MnW4V5 [No. 123] was studied in DFT (r2SCAN), where its reflectivity for light of wavelength 450 nm equals 54 %, its reflectivity for light of wavelength 550 nm equals 56 %, its reflectivity for light of wavelength 633 nm equals 57 % and its reflectivity for light of wavelength 650 nm equals 57 %.